alpha-aluminum(III) oxide in R-3c, N–Cu defect pair (N_O–Cu_i), charge +1, spin 1/2, about C1 symmetry, nucleus: Cu with 1 N at 1.90 Å, 5 O at 1.96 to 2.05 Å and 2 Al at 2.22 to 2.25 Å, part of the defect and with the most spin by HSE (remark: transition-metal guests' couplings missed their lab check; much of the isotropic part may be the PAW potential's error; the orbital term is left out, and may be large) → A_iso(⁶³Cu) -63.5 MHz
monoclinic hafnium(IV) oxide in P2_1/c, Si–Cu defect pair (Si_Hf–Cu_i), charge 0, spin 1/2, about C1 symmetry, nucleus: Cu with 5 O at 2.02 to 2.23 Å, 1 Si at 2.16 Å and 2 Hf at 2.71 to 2.81 Å, part of the defect and with the most spin by r2SCAN on HSE06 geometries (remark: transition-metal guests' couplings missed their lab check; much of the isotropic part may be the PAW potential's error; the orbital term is left out, and may be large) → A_iso(⁶³Cu) 441 MHz